DFT results

| Crystal | System | Theory | Remark | ⁷¹Ga quadrupolar coupling constant C_Q [MHz] |
|---|---|---|---|---|
| amorphous InGaZnO₄ cooled from the melt at 3 K/ps | Ga atom (bonded to 5 O at 1.89 to 2.02 Å), defect-free, melt-quenched sample 8 | HSE06 on r²SCAN geometries | such values missed their lab check; a learned potential made the glass | 12.3 |